Simulation summary

orthorhombic CsNa2F3 (space group Immm), O_F (6-fold site), 1 in every 15 substituted by r2SCAN meta-GGA → ΔE_sub 4.12 eV
hexagonal LiO (space group P6_3/mmc), Ti_Li (site 2 of 2), 1 in every 16 substituted by HSE06 hybrid DFT (remark: doubtful: it includes the strain energy of another functional's geometry) → ΔE_sub -5.01 eV
A15 Ti3Ir (space group Pm-3n), Re_Ti, 1 in every 24 substituted by PET-OMat-S (machine-learned potential) → ΔE_sub -0.08 eV
Rb2NaTlF6 (space group Fm-3m), Sn substituting for Tl, 1 in 4 by MACE-MPA-0 (machine-learned potential) → ΔE_sub -3.21 eV
tetragonal ZrTiIr2Co2Zn2 (space group P-4m2), Ta_Zr, 1 in every 4 substituted by r2SCAN+SOC (remark: doubtful: it includes the strain energy of another functional's geometry) → ΔE_sub 0.30 eV
orthorhombic MgCrPd6 (space group Pmmm), vanadium-on-chromium substitution, 1 in every 4 substituted by r2SCAN meta-GGA → ΔE_sub -0.65 eV
B2 RhIn, Cd_In, 1 in every 16 substituted by DFT (PBEsol) → ΔE_sub 0.19 eV
hexagonal Ca2Cu3Ge (space group P6_3/mmc), Sn_Ge, 1 in every 6 substituted by r2SCAN+D3(BJ)-ATM → ΔE_sub 0.18 eV
orthorhombic Ba2Zn4AlSn3 (space group C222), Cu_Zn (site 2 of 3), 1 in every 12 substituted by SevenNet-0 (machine-learned potential) → ΔE_sub 0.17 eV
kotulskite (PdTe), Ru_Pd, 1 in every 16 substituted by r2SCAN+SOC → ΔE_sub 0.71 eV
Pt3Al (space group P4/mbm), Y substituting for Pt (site 2 of 3), 1 in 24 by PET-OMAD-S (machine-learned potential) → ΔE_sub -1.18 eV
cubic VMoMn4 (space group F-43m), Ti_Mn, 1 in every 16 substituted by DFT-LDA (remark: doubtful: it includes the strain energy of another functional's geometry) → ΔE_sub 0.49 eV
hexagonal Pt2B (space group P6_3/mmc), Cl_B, 1 in every 8 substituted by PET-MAD-S 1.6 (machine-learned potential) → ΔE_sub 3.79 eV
rhombohedral AgInSe2 (space group R-3m), Zn_In, 1 in every 7 substituted by DFT (PBEsol) → ΔE_sub 0.65 eV
monoclinic FrRbCu2Te2 (space group Cm), Ag_Cu (site 1 of 2), 1 in every 12 substituted by PET-MAD-S 1.6+D3(BJ) (machine-learned potential) → ΔE_sub 0.11 eV
ScTiNi4Al2 (space group P4/mmm), Cd substituting for Al (14-fold site), 1 in 8 by BEEF-vdW (remark: doubtful: it includes the strain energy of another functional's geometry) → ΔE_sub 1.29 eV
orthorhombic ZnSiO3 (space group Ibam), Se_O (site 1 of 3), 1 in every 24 substituted by r2SCAN+D4 → ΔE_sub 3.35 eV
monoclinic Hf3TiSe6Te2 (space group P2/m), I_Se (next to 3 Hf), 1 in every 24 substituted by SevenNet-0 (machine-learned potential) (remark: doubtful: it includes the strain energy of another functional's geometry) → ΔE_sub 0.42 eV
cubic Bi12SnO20 (space group I23), S_O (3-fold site), 1 in every 20 substituted by DFT-LDA (remark: doubtful: it includes the strain energy of another functional's geometry) → ΔE_sub 2.12 eV
cubic SrTiO3 (space group Pm-3m), La substituting for Sr, 1 in 8 by WC (remark: doubtful: it includes the strain energy of another functional's geometry) → ΔE_sub -1.12 eV
cubic NbV2 (space group Fd-3m), W_Nb, 1 in every 8 substituted by DFT (PBEsol) → ΔE_sub -0.14 eV
tetragonal Cu2InGaSe4 (space group I-42m), Ge_Ga, 1 in every 4 substituted by AM05 → ΔE_sub 1.37 eV
tetragonal Ta4W5 (space group I4/mmm), Nb_W (next to 8 W), 1 in every 15 substituted by r2SCAN+SOC → ΔE_sub 0.09 eV
rhombohedral CaZn (space group R-3m), Li_Zn, 1 in every 14 substituted by DFT (PBEsol) → ΔE_sub 0.76 eV